Computed values

With HSE06-D3(BJ)//r²SCAN+rVV10, we obtain for the reaction O-H* + MoF6 → O-MoF5* + HF at a full inhibitor layer of acetylacetone (enol) (bound by Hacac → C5H7O2* + H*; 0.7 per nm²) on amorphous SiO2 with 4.1×10¹⁴ OH/cm² (1.45 nm² periodic slab model) (remark: not checked against measurements; one patch of a glass that a learned potential made; the slab has a lower form) an apparent activation energy relative to the separated reactants of 0.05 eV, an activation barrier from the adsorbed state of 0.81 eV, an energy of the adsorbed products relative to the separated reactants of -0.65 eV and a reaction energy including product desorption, relative to the separated reactants of -0.22 eV. With optB88-vdW//r²SCAN+rVV10, we obtain for the reaction RuCpEt(CO)2 → C9H9O2Ru* + H* (by C-H scission; RuCpEt(CO)2 = dicarbonyl(cyclopentadienyl)(ethyl)ruthenium) at a full inhibitor layer of bis(dimethylamino)dimethylsilane (bound by SiMe2(NMe2)2 → SiC6H17N2* + ½ H2; 1.9 per nm²) on Ru (0001), bare (1.57 nm² periodic slab model) (remark: not checked against measurements; an unconfirmed saddle; the inhibitors move aside, over an unknown barrier) an apparent activation energy relative to the separated reactants of 0.59 eV, an activation barrier from the adsorbed state of 1.36 eV and a change in transition-state energy on inhibition, inhibited minus uninhibited, most favourable site on each surface of 2.82 eV. Calculations on the reaction [C4H12NSi]* + Mo(NtBu)2(NMe2)2 → NMe2* + [C4H12NSi]Mo(NtBu)2(NMe2)* (Mo(NtBu)2(NMe2)2 = bis(tert-butylimido)bis(dimethylamido)molybdenum) at a full inhibitor layer of bis(dimethylamino)dimethylsilane (bound by SiMe2(NMe2)2 → SiC4H12N* + C2H6N*; 1.3 per nm²) on W (110), bare (1.48 nm² periodic slab model) with optB88-vdW//r²SCAN+rVV10 (remark: not checked against measurements; a higher saddle may lie on the way) yield an apparent activation energy relative to the separated reactants of 2.55 eV and an activation barrier from the adsorbed state of 3.53 eV. Calculations on the reaction N-H* + Hf(NMe2)4 → N-Hf(NMe2)3* + HNMe2 (Hf(NMe2)4 = tetrakis(dimethylamido)hafnium) at a full inhibitor layer of (dimethylamino)trimethylsilane (bound by SiMe3(NMe2) + H* → SiC3H9* + C2H7N; 2.0 per nm²), less one molecule per cell, on β-Si3N4(0001) with surface group densities of 6.0 nm⁻² (OH) and 6.0 nm⁻² (NH) (1.50 nm² periodic slab model) with r²SCAN+rVV10 (remark: not checked against measurements; an unconfirmed saddle; other bonds change too; the slab has a lower form) yield an apparent activation energy relative to the separated reactants of -0.03 eV, an activation barrier from the adsorbed state of 1.33 eV and a change in transition-state energy on inhibition, inhibited minus uninhibited, most favourable site on each surface of 0.32 eV. Calculations on the reaction HfCl4 → HfCl3* + Cl* at a full inhibitor layer of pivalic acid (bound by tBuCOOH → C5H9O2* + ½ H2; 3.4 per nm²), less one molecule per cell, on Cu (111), bare (1.48 nm² periodic slab model) with rev-vdW-DF2//r²SCAN+rVV10 (remark: not checked against measurements; the inhibitors move aside, over an unknown barrier) yield an apparent activation energy relative to the separated reactants of -1.37 eV, an activation barrier from the adsorbed state of 0.43 eV, a change in transition-state energy on inhibition, inhibited minus uninhibited, most favourable site on each surface of -0.73 eV and an energy of the adsorbed products relative to the separated reactants of -1.70 eV. Calculations on the reaction O-H* + Hf(MeCp)2Me(OMe) → O-Hf(MeCp)2Me* + MeOH (Hf(MeCp)2Me(OMe) = methoxo(methyl)bis(methylcyclopentadienyl)hafnium) at a full inhibitor layer of (dimethylamino)trimethylsilane (bound by SiMe3(NMe2) + H* → SiC3H9* + C2H7N; 2.5 per nm²), less one molecule per cell, on amorphous HfO2 with 6.7×10¹⁴ OH/cm² (1.19 nm² periodic slab model) with ωB97M-V//r²SCAN+rVV10 (remark: not checked against measurements; one patch of a glass that a learned potential made) yield an apparent activation energy relative to the separated reactants of 0.30 eV, an activation barrier from the adsorbed state of 1.65 eV, a change in transition-state energy on inhibition, inhibited minus uninhibited, most favourable site on each surface of 1.05 eV, an energy of the adsorbed products relative to the separated reactants of -0.88 eV and a reaction energy including product desorption, relative to the separated reactants of 0.04 eV. With r²SCAN+rVV10, we obtain for the reaction [C6H5N]H* + Mo(NtBu)2(NMe2)2 → [C6H5N]Mo(NtBu)2(NMe2)* + HNMe2 (Mo(NtBu)2(NMe2)2 = bis(tert-butylimido)bis(dimethylamido)molybdenum) at a full inhibitor layer of aniline (bound by aniline + OH* → C6H6N* + H2O; 4.5 per nm²), less one molecule per cell, on amorphous Al2O3 with 7.2×10¹⁴ OH/cm² (1.11 nm² periodic slab model) (remark: not checked against measurements; one patch of a glass that a learned potential made; the slab has a lower form) an apparent activation energy relative to the separated reactants of 1.78 eV, an energy of the adsorbed products relative to the separated reactants of 1.42 eV and a reaction energy including product desorption, relative to the separated reactants of 1.25 eV.